Simulation summary

crystal	system	method	smallest-magnitude principal value of the ¹⁴N hyperfine tensor [MHz]	nitrogen-14 hyperfine interaction tensor eigenvalue with the middle absolute value [MHz]	largest-magnitude principal component of the nitrogen-14 hyperfine interaction [MHz]	part of the ¹⁴N hyperfine constant a_iso due to core-electron spin polarization [MHz]
wurtzite gallium nitride	calcium–aluminum complex (Ca_Ga–Al_Ga), charge +1, spin 1, about C1 symmetry, nucleus: N with 3 Ga at 1.96 to 1.98 Å and 1 Ca at 2.27 Å, with the most spin	hybrid DFT (HSE06)	-4.16	-4.19	48.8	-18.0
β-silicon nitride	interstitial silver (Agᵢ), charge 0, spin 1/2, about C3h symmetry, nucleus: N with 3 Si at 1.74 to 1.75 Å, 2.86 Å from the atom with the most spin, mean of 6 alike	hybrid DFT (HSE06)	7.05	7.17	10.8	-0.96